DFT results

When ZB GaN containing 6.25% boron (cation basis) (stress-free, Ga₄₅B₃N₄₈ SQS supercell, one configuration) is calculated with DFT (PBEsol) (remark: not checked against measurements), the relative energy with respect to the wurtzite phase is 10.6 meV per formula unit.

When zinc blende Al₀.₆₇Sc₀.₃₃N co-doped with 2.08% Mg and 2.08% Hf on the cation sites (stress-free, Al₃₀Sc₁₆HfMgN₄₈ SQS supercell, one configuration) is calculated with DFT-LDA (remark: not checked against measurements), the relative energy with respect to the wurtzite phase is 117.4 meV per formula unit.

When zb-Al₀.₇₅Sc₀.₂₅N with 18.8% of the cations replaced by Be and 6.25% of the N sites left vacant for charge compensation (stress-free, Al₂₇Sc₁₂Be₉N₄₅ SQS supercell, one configuration) is calculated with DFT-LDA (remark: not checked against measurements), the relative energy with respect to the wurtzite phase is 74.4 meV per formula unit.

When zb-GaN:Zr with Zr on 12.5% of cation sites and compensating cation vacancies on 4.17% (stress-free, Ga₄₀Zr₆N₄₈ SQS supercell, one configuration) is calculated with HSE06 on r2SCAN+rVV10 geometries (remark: not checked against measurements), the relative energy with respect to the wurtzite phase is 53.6 meV per formula unit.

We ran HSE06 on r2SCAN+rVV10 geometries on In-substituted Ga₀.₇₅Sc₀.₂₅N in the layered hexagonal phase, kept flat, with In at 2.08% cation-site occupancy (stress-free, Ga₃₅Sc₁₂InN₄₈ SQS supercell, one configuration) (remark: not checked against measurements) and found that its relative energy with respect to the wurtzite phase is 276.4 meV per formula unit.

We ran r2SCAN+rVV10 on calcium and titanium co-doped GaN, rocksalt phase, at 12.5% and 12.5% of the cation sites, respectively (stress-free, Ga₃₆Ca₆Ti₆N₄₈ SQS supercell, one configuration) (remark: this method missed its lab check) and found that its relative energy with respect to the wurtzite phase is 504.9 meV per formula unit.

When rock salt AlN with Mg on 33.3% of the cation sites and Ta on 16.7% of the cation sites (stress-free, one quasi-random Al24Mg16Ta8N48 cell) is calculated with HSE06 on r2SCAN+rVV10 geometries (remark: the same calculation in r2SCAN+rVV10 missed its lab check), the relative energy with respect to the wurtzite phase is 14.0 meV per formula unit.

When zinc blende AlN with Zn on 12.5% of the cation sites and Mo on 4.17% of the cation sites (stress-free, one quasi-random Al40Zn6Mo2N48 cell) is calculated with DFT-LDA (remark: not checked against measurements), the relative energy with respect to the wurtzite phase is 23.5 meV per formula unit.

We ran DFT-LDA on cation-deficient rocksalt Al₀.₆₇Sc₀.₃₃N with 6.25% Ti and 2.08% compensating vacancies on the cation sublattice (stress-free, Al₂₈Sc₁₆Ti₃N₄₈ SQS supercell, one configuration) (remark: the same calculation in r2SCAN+rVV10 missed its lab check) and found that its relative energy with respect to the wurtzite phase is -44.0 meV per formula unit.

When zinc and tantalum co-doped GaN, rocksalt phase, at 16.7% and 8.33% of the cation sites, respectively (stress-free, Ga₃₆Zn₈Ta₄N₄₈ SQS supercell, one configuration) is calculated with DFT-LDA (remark: the same calculation in r2SCAN+rVV10 missed its lab check), the relative energy with respect to the wurtzite phase is 667.5 meV per formula unit.

When zinc and hafnium co-doped AlN, rocksalt phase, at 4.17% and 4.17% of the cation sites, respectively (stress-free, Al₄₄Zn₂Hf₂N₄₈ SQS supercell, one configuration) is calculated with DFT (PBEsol) (remark: the same calculation in r2SCAN+rVV10 missed its lab check), the relative energy with respect to the wurtzite phase is 219.7 meV per formula unit.

When cation-deficient rocksalt Zn₀.₆₇Mg₀.₃₃O with 8.33% Y and 4.17% compensating vacancies on the cation sublattice (stress-free, Zn₂₆Mg₁₆Y₄O₄₈ SQS supercell, one configuration) is calculated with r2SCAN+rVV10 (remark: this method missed its lab check), the relative energy with respect to the wurtzite phase is -40.3 meV per formula unit.